Simulation summary

Compound; Space group; System; Method; Result
Al₁₆HOs₂Re₁₄Si₁₆; P1; no spin; DFT (r2SCAN); enthalpy of formation -0.44 eV atom⁻¹
ordered AgGaTe₁.₅Se₀.₅ (001) surface; C2; -; r2SCAN+rVV10; specific surface energy 0.45 J m-2
ScCoSi; Pnma; -; DFT (r2SCAN); "site magnetic moment (max.) 0.58 μ_B; spontaneous magnetization 0.00 T; abs(P(EF)) 0.00 %; energetic preference for ferromagnetism over the lowest-lying alternative ordering -11 meV per magnetic atom"
Sb₃SrTh₅; Pm; -; r2SCAN+rVV10; "shear modulus of elasticity 27 GPa; elastic modulus 72 GPa"
Se8O15; C2; -; G0W0@r2SCAN, before the exciton; calculated QP gap Eg (G₀W₀, no e–h interaction) 2.54 eV
RbNiIO6; P312; -; r2SCAN+U; magnetic moment per atom 0.00 μB/atom
O₉Sr₈; P4/mmm; -; DFT (r2SCAN); "shear modulus of elasticity 56 GPa; elastic modulus 139 GPa"
CuGe₄Hf₃ScSe₁₂; P2₁; -; r2SCAN+D4; "shear modulus of elasticity 17 GPa; elastic modulus 43 GPa"